{"compound": "Si3Ge (P-4m2) with B on 4.17% of the Si sites (1.5×10²¹ cm⁻³)", "system": "ordered alloy, periodic array of neutral dopants, site beside 4 Si, at the undoped r2SCAN lattice, site symmetry -42m, no spin-orbit coupling", "method": "TASK on r2SCAN geometries", "remark": "not checked against measurements; another form is close in energy, and other methods may prefer it", "energy of the conduction valley at 0.33 of the way from Γ to Z relative to the band edge (undoped host) [eV]": 0.254, "change on doping in the energy of the conduction valley at 0.33 of the way from Γ to Z relative to the band edge [eV]": 0.086}